Calculated properties

Task: estimate the HSE06 result for monoclinic AlGaSeSTe in Cc.
Answer: theoretical bandgap 2.8 eV

Q: What does PET-OMat-S (machine-learned potential) give for rhombohedral Rb4PtAs2 in R-3m?
A: The min. optical phonon freq. at Γ (imag. as negative) is 36.74 cm^-1.

Task: estimate the PBEsol result for orthorhombic Au4Ag3 in Immm.
Answer: N(E) within ~0.2 eV of E_F 0.243 states/eV per atom, Hill-averaged shear modulus G_H 33.12 GPa, Young's modulus (Voigt–Reuss–Hill average) 92.59 GPa, Poisson's ratio ν_H in the Hill approximation 0.398, isotropic aggregate V_P 3.527 km s⁻¹ and polycrystalline transverse sound velocity 1.453 km s⁻¹

Task: estimate the HSE06 result for the Ga_Al defect (next to 5 Al) in tetragonal BaRhAl6 in P4/mmm (1/24 substitution).
Answer: ΔE_sub -0.5 eV

Task: estimate the N12 result for Ti substituting for Zr in PbZrO3 in Pbam (1 in 8) (remark: doubtful: it includes the strain energy of another functional's geometry).
Answer: ΔE_sub 1.3 eV

Task: estimate the HSE06 result for a neutral Nb vacancy in Ta6Nb in R-3 (35-atom cell, Ta-rich) (remark: doubtful: it includes the strain energy of another functional's geometry).
Answer: defect formation enthalpy ΔH_f 3.1 eV

Task: estimate the PBEsol result for tetragonal Y5PtZn4 in P4/mmm.
Answer: N(E) within ~0.2 eV of E_F 0.857 states/eV per atom

Task: estimate the optB88-vdW result for A15 Zr3Au in Pm-3n.
Answer: N(E) within ~0.4 eV of E_F 1.070 states/eV per atom